{"formula": "clean GaAs(001)-β2(2×4)", "case": "neutral N atom on As's site, 2.55 nm² cell", "xc": "HSE06-D3(BJ)//r2SCAN+rVV10", "remark": "r2SCAN+rVV10 missed its lab check", "E_seg(L7→L1), negative for favourable segregation [eV]": -0.02, "segregation energy from the seventh atomic layer to the third atomic layer (a fourfold site) (negative if favourable) [eV]": -0.57, "segregation energy from the seventh atomic layer to the third atomic layer (a threefold site next to one anion) (negative if favourable) [eV]": 0.24, "layer-7-to-layer-5 segregation energy, negative if favourable [eV]": -0.29}